* cubic Co1 Cu1 P1 [#216]: PBEsol calculated band gap 0.00 eV
* orthorhombic Co2 Ni3 Pt2 [#65]: r2SCAN density of states within about 0.2 eV of the Fermi level 0.707 states/eV per atom, spin polarisation near the Fermi level -59.23 %, largest spin moment on one atom 2.069 μB
* CdGeTe [P3m1]: rVV10 bulk modulus 27 GPa
* cubic Lu2 O7 Ru2 [#227]: r2SCAN formation energy -2.45 eV per atom
* tetragonal ordered Cu4Sn0.5Ge0.5 [#89], +1% strain along [110], no Poisson relaxation: LDA density of states within about 0.2 eV of the Fermi level 0.255 states/eV per atom
* rhombohedral Cl3 H4 N1 Sn1 [#146]: r2SCAN+rVV10 shear modulus (Hill average) 3.41 GPa, Young's modulus (Hill average) 9.47 GPa, elastic constant C11 21.18 GPa, elastic constant C12 17.70 GPa, elastic constant C13 10.88 GPa
* Sc4FeZn3 [P4/mmm]: MS1 density of states within about 0.2 eV of the Fermi level 0.650 states/eV per atom
* rhombohedral Co1 Nb2 Os3 [#166]: MS-PBEl density of states within about 0.2 eV of the Fermi level 0.964 states/eV per atom
* tetragonal Ba1 Ge1 Li2 O4 [#121]: PBEsol static dielectric constant 10.1
* trigonal Ba1 O6 Rh1 Sb1 [#163]: PBEsol volume 15.3 Å³ per atom
* cubic Cr5 Nb3 [#229]: AM05 density of states within about 0.2 eV of the Fermi level 0.651 states/eV per atom
* Mg4ZnS4Se [P1]: HSE06 calculated smallest direct gap 4.035 eV
* orthorhombic Co3 Mn1 Ni3 Pd1 [#38]: PET-OMat-S (machine-learned potential) shear modulus (Hill average) 74.86 GPa, Young's modulus (Hill average) 196.2 GPa, Poisson's ratio (Hill average) 0.311, longitudinal speed of sound in a polycrystal 5.466 km/s, transverse speed of sound in a polycrystal 2.865 km/s, elastic Debye temperature 420.2 K
* trigonal Cd3 Pb1 Se1 Te3 [#156], keeping the Cd3HgSeTe3 lattice: evGW0@r2SCAN calculated smallest direct gap 1.778 eV
* hexagonal B1 P1 [#194], -0.75% biaxial strain parallel to (0001): B1WC calculated band gap 1.29 eV; vs observed: unstrained B1 P1 (zincblende, F-43m): band gap 2.1 eV (300 K)
* MgZn4Se4Te [Imm2]: PBEsol formation energy -0.70 eV per atom
* R-Nb2O5, (010) in-plane biaxial strain of +2%, no out-of-plane cell relaxation: LAK electron effective mass 0.77 electron masses; vs observed: Nb2O5 (α): electron mass 4 m_e (oxygen-deficient, n-type, Seebeck effect)
* TaNb3N4 [C2/c]: r2SCAN density of states within about 0.4 eV of the Fermi level 0.186 states/eV per atom, energy relative to the Pmm2 order -1.096 meV/atom
* Cu4STe3 [P4mm], on the lattice of Fe4STe3: vdW-DF-cx density of states within about 0.2 eV of the Fermi level 0.548 states/eV per atom
* Fe4Pt3Pd [C2/m]: HISS calculated band gap 0.00 eV
* trigonal Ge1 S3 Sn1 [#162]: rev-vdW-DF2 reflectance at 589 nm 34.38 %, refractive index at 589 nm 3.381, extinction coefficient at 589 nm 1.190, refractive index at 193 nm 1.712, extinction coefficient at 193 nm 2.205
* orthorhombic Ba3 Ge2 O8 Sr1 [#38]: r2SCAN hole mass (harmonic mean over directions) 1.889 m_e
* C6H8Tl2O4 [P-1]: r2SCAN+D3(BJ) bulk modulus 27 GPa
* C2H6N4Se2 [P21/c]: LDA hole mass (harmonic mean over directions) 1.405 m_e
* tetragonal N2 O1 Zr2 [#139]: PBEsol mean electronic relative permittivity 5.957, long-wavelength refractive index (mean over directions) 2.441
* Pb3O4 [Pbam]: LDA hole mass (harmonic mean over directions) 0.765 m_e
* orthorhombic F1 Lu1 Te1 [#63]: PET-MAD-S 1.6+D3(BJ) (machine-learned potential) formation energy -2.82 eV per atom
* rhombohedral La1 O6 Sc2 Ti1 [#146]: r2SCAN magnetic moment 0.10 μB per atom
* Ga3 In3 Se4 Te2, two-dimensional (2D) nanosheet: PBE0@PBE calculated smallest direct gap 2.642 eV
* ScAl6BN8 [P3m1]: PBEsol elastic constant C13 114.1 GPa, elastic constant C33 382.9 GPa, elastic constant C44 28.10 GPa, Poisson's ratio (Hill average) 0.404, longitudinal speed of sound in a polycrystal 8.730 km/s, transverse speed of sound in a polycrystal 3.497 km/s
* Co2NiIr2Al5 [P-1]: HSE06 (remark: doubtful: it includes the strain energy of another functional's geometry) formation energy -0.77 eV per atom
* orthorhombic Al1 Ga1 Re2 Si2 [#51]: PET-OMAD-S (machine-learned potential) volume 13.5 Å³ per atom